{"formula": "ScGeBiTe4", "case": "nanosheet, ε_biax = +0.75% in plane", "xc": "PBEsol", "remark": "doubtful", "CBM depth below vacuum [eV]": 4.86}
{"formula": "monoclinic La4AgO7", "sg": "#12", "xc": "r2SCAN", "DOS within ~0.4 eV of E_F [states/eV per atom]": 0.057}
{"formula": "trigonal ordered AlTe0.5Se0.5", "sg": "#156", "xc": "evGW0@r2SCAN", "computed bandgap energy [eV]": 2.02}
{"formula": "orthorhombic C2H3P", "sg": "#36", "case": "at a pressure of 4.5 GPa", "xc": "vdW-DF-C09", "computed direct gap E_g,dir [eV]": 1.949}